DFT results

The (100) surface of NiTiGe$_2$ (Pmn2$_1$) (3.9 Å film) was studied in PET-OMat-S (machine-learned potential), where its surface formation energy equals 1.04 J m⁻².
Within LDA, Ag on the Ni site in B31 nickel monosilicide (1 in 16) is found to have an average DOS within approximately ±0.4 eV of the Fermi level of 0.311 states/eV per atom.
Within EAM (force field), the (110) surface of FePtNi2 (Pmmm) (8.3 Å film) is found to have a surface formation energy of 2.19 J m⁻².
A neutral vacant N site (next to 3 Si) in Ge$_3$Si$_3$N$_8$ (P31c) (28-atom cell) was studied in LDA (remark: doubtful), where its net μ$_{spin}$ per cell equals 1 Bohr magnetons.
The (11-20) surface of GaCuAsBr (R3m) (6.1 Å film) was studied in PET-MAD-S 1.6 (machine-learned potential), where its surface formation energy equals 0.45 J m⁻².
A neutral Pb vacancy in PbPd2As2 (P4/nmm) (30-atom cell) was studied in SCAN, where its average DOS within approximately ±0.4 eV of the Fermi level equals 0.462 states/eV per atom.
Within PBE, the (110) surface of dinickel silicide (Fm-3m) (13.2 Å film) is found to have a surface formation energy of 1.56 J m⁻².
Within SevenNet-0 (machine-learned potential), SnPb$_2$SiO$_6$ (R-3) is found to have a transverse elastic wave velocity in the polycrystal of 2.512 km/s and a Debye temperature from elastic wave velocities of 367.3 K.
C substituting for N in GaAlNAs (P3m1) (1 in 9) was studied in PBE+D3(BJ) (remark: doubtful: it includes the strain energy of another functional's geometry), where its substitution energy E$_{sub}$ equals 1.13 eV.
Within PBE, cubic cesium lead iodide is found to have an effective mass of electrons of 0.18 mₑ.
The (010) surface of orthorhombic palladium monosilicide (3.5 Å film) was studied in PBEsol, where its E$_{vac}$ − E$_F$ equals 4.66 eV.
Within HSE06@PBE, GaLiNa$_2$As$_2$ (Cmce) is found to have a computed smallest direct gap of 1.283 eV.
The (110) surface of CuPtHf$_2$ (P4/mmm) (7.0 Å film) was studied in PBE, where its E$_{vac}$ − E$_F$ equals 4.00 eV.
The (001) surface of rock-salt lanthanum arsenide (6.1 Å film) was studied in PBEsol (remark: doubtful), where its average DOS within approximately ±0.2 eV of the Fermi level equals 0.060 states/eV per atom.
Ca$_2$SbCl (P3m1) was studied in LDA, where its effective mass of electrons equals 0.32 mₑ.
Within PBEsol, the (11-20) surface of PdNiBi2 (P-3m1) (4.2 Å film) is found to have a surface formation energy of 0.68 J m⁻².
Tl$_2$Au (I4/mcm) was studied in PBEsol (remark: doubtful: it includes the strain energy of another functional's geometry), where its formation energy per atom equals 0.01 eV per atom.
A (11-20) film of KO3Br (about 12 Å thick, with Se for the outermost O) was studied in PBEsol, where its electron affinity equals 3.56 eV.
Within WC, Al$_3$InO$_6$ (Cm) is found to have a computed widest gap in the density of states around E$_F$ of 3.065 eV and a computed energy of the lowest unoccupied state relative to the highest occupied state of 3.065 eV.
Within PBE+D3(BJ), a sheet of MgSnO2I2 (Pmm2) (1 layer) (remark: doubtful) is found to have an E$_{vac}$ − E$_F$ of 5.83 eV.
The (110) surface of Ru$_2$TiTa (P4/mmm) (6.6 Å film) was studied in PET-OMat-S (machine-learned potential), where its surface formation energy equals 2.28 J m⁻².
The (11-20) surface of Si$_2$GeSn (P3m1) (6.1 Å film, hydrogen-capped) was studied in PBEsol, where its computed smallest direct gap equals 2.305 eV.
ScInN2 (Pmmn) was studied in LDA, where its Debye temperature from elastic wave velocities equals 619.4 K.
Within PBEsol, the (001) surface of CrB-type calcium monosilicide (7.7 Å film) is found to have a computed electronic band gap of 0.00 eV.